First-principles data

Within r2SCAN, Hf₃SiO₈ in I4̄2m is found to have a γ_(001) for the most stable termination of 1.36 J/m^2.
Ag₂MgGeS₄ in I4̄2m (face: (0 0 1)) was studied in r2SCAN, where its γ_(001) for the most stable termination equals 0.37 J/m^2.
HfZrC₂ in R3̄m (face: (0 0 1)) was studied in r2SCAN, where its γ_(001) for the most stable termination equals 2.75 J/m^2 and its electron work function ϕ of the (001) facet in its energetically favoured termination equals 4.65 eV.
AgGaSe2 in P-4m2 (face: (0 0 1)) was studied in r²SCAN+rVV10, where its γ_(001) for the most stable termination equals 0.49 J/m^2.
ThNb2C3 in Immm (face: (0 0 1)) was studied in PBEsol, where its γ_(001) for the most stable termination equals 1.27 J/m^2 and its electron work function ϕ of the (001) facet in its energetically favoured termination equals 2.70 eV.